Simulation summary

wurtzite GaN, antisite N on the Ga sublattice, net charge 0 e / r2SCAN (remark: such values missed their lab check, which had only other elements) / average change in gallium 2p binding energy from its perfect-crystal value for 3 atoms 3.0 Å from the defect center (initial-state approximation) 0.13 eV / average change in gallium 2p binding energy from its perfect-crystal value for 6 atoms 3.1 Å from the defect center (initial-state approximation) 0.37 eV / average change in gallium 2p binding energy from its perfect-crystal value for 3 atoms 3.4 Å from the defect center (initial-state approximation) -0.55 eV
monoclinic Ga2O3, substitutional Cl impurity at the O site neighboring a substitutional N impurity at the O site, defect charge 0, O sites with CN = 3 (host O–Ga 1.84–1.94 Å) and CN = 4 (host O–Ga 1.87–2.07 Å) / r2SCAN (remark: such values missed their lab check, which had only other elements) / average change in gallium 2p binding energy from its perfect-crystal value for 2 atoms 1.7 Å from the defect center (initial-state approximation) 0.06 eV / initial-state Ga 2p core-level shift ΔE_B with respect to the perfect crystal for the atom at 2.6 Å from the defect centre -0.26 eV / initial-state Ga 2p core-level shift ΔE_B with respect to the perfect crystal for the atom at 3.2 Å from the defect centre -0.35 eV / initial-state Ga 2p core-level shift ΔE_B with respect to the perfect crystal for the atom at 3.4 Å from the defect centre 0.78 eV